Calculated properties

compound	space group	functional	result
monoclinic FeMn$_{2}$	C2/c	r²SCAN	V/N 12.9 Å³ per atom
GdInCl6	C2	r2SCAN+rVV10	electron effective mass 50.00 mₑ
tetragonal KSrAsO$_{4}$·8H$_{2}$O	I4$_{1}$md	r²SCAN	⟨V$_{Bader}$⟩(K) 19.2 Å^3; ⟨V$_{Bader}$⟩(Sr) 17.1 Å^3; ⟨V$_{Bader}$⟩(H) 1.8 Å^3; ⟨V$_{Bader}$⟩(As) 8.3 Å^3; ⟨V$_{Bader}$⟩(O) 18.0 Å^3
triclinic VPuO$_{3}$	P-1	HSE06	calculated energy band gap 2.50 eV